| Formula | Space group | Theory | Electronic density of states near the Fermi level (within about 0.4 eV) [states/eV per atom] | Spin polarisation in the vicinity of the Fermi level [%] | Maximum spin magnetic moment on a single atom [Bohr magnetons] |
|---|---|---|---|---|---|
| trigonal VMo3Se3Te5 | P3m1 | LDA | 0.202 | -19.12 | 1.109 |